First-principles data

La₂Zn₂Al₃ (Cmcm, no. 63)
functional: HSEsol
compression modulus: 69 GPa